DFT results

Zr in P63/mmc, Ru on Zr's site at the I2 stacking fault on (0001)
functional: r²SCAN
remark: this method missed its lab check; a lower structure may be missing
change in fault energy per 1% of sites, estimated for a dilute random solid solution: -8.5 mJ/m²

cubic As1 B1 in F4̄3m, #216, N solute atom at an As lattice site, coherent TB on (111),, rotational twin, charge state 0
functional: r2SCAN (VASP)
remark: not checked against measurements; no larger than its uncertainty
change in the fault energy per 1% of sites (of the As sites, estimated for a dilute random solution): -0.3 mJ/m²

cubic Au in Fm3̄m, #225, Be solute atom at an Au lattice site, coherent TB on (111),
functional: r2SCAN (VASP)
remark: this method missed its lab check; a lower structure may be missing
change in fault energy per 1% of sites, estimated for a dilute random solid solution: -0.5 mJ/m²